Within DFT (r2SCAN), Na2H2S (space group C2/c, no. 15) is found to have an electron effective mass m* of 0.44 m0.
Within DFT (PBEsol), Cs3RbNa2Sb2 (space group P3m1, no. 156) is found to have an electron effective mass m* of 0.14 m0.
K5AgO2Po (space group P4/mmm, no. 123) was studied in DFT (PBEsol), where its electron effective mass m* equals 0.44 m0.
SrLa2ZrO6 (space group R3) was studied in DFT (PBEsol), where its electron effective mass m* equals 0.63 m0.
Within DFT (PBEsol), In4GaP5 (space group I-4, no. 82) is found to have an electron effective mass m* of 0.06 m0.
CsMgBiBr6 (space group P312, no. 149) was studied in DFT (PBEsol), where its electron effective mass m* equals 0.95 m0.
Within TPSS, KBeP (space group P63/mmc, no. 194) is found to have an electron effective mass m* of 0.43 m0.
La2YCu3O6 (space group C2/m, no. 12) was studied in DFT (PBEsol) (remark: doubtful), where its electron effective mass m* equals 0.72 m0.
Within PBEsol+D3(BJ), Cs2RbKCl4 (space group P2/m) is found to have an electron effective mass m* of 0.41 m0.
Cs2SrCd2S4 (space group C2/m, no. 12) was studied in WC, where its electron effective mass m* equals 0.28 m0.
Within DFT (r2SCAN), Tl2HfCl2Br4 (space group C2/m) is found to have an electron effective mass m* of 1.42 m0.
Within mBJ, B2NP (space group P3m1, no. 156) (remark: doubtful) is found to have an electron effective mass m* of 0.49 m0.
Within DFT (PBEsol), Mg3ZnSn2O8 (space group R-3m, no. 166) is found to have an electron effective mass m* of 0.24 m0.
Within r2SCAN+D3(BJ), Bi4Te4SeS (space group P2/m, no. 10) is found to have an electron effective mass m* of 0.11 m0.
Sr2MnSO6 (space group Fm-3m, no. 225) was studied in DFT (r2SCAN) (remark: not the ground state), where its electron effective mass m* equals 0.38 m0.
Within DFT (r2SCAN), InAlGa3PAs4 (space group Cm) is found to have an electron effective mass m* of 0.08 m0.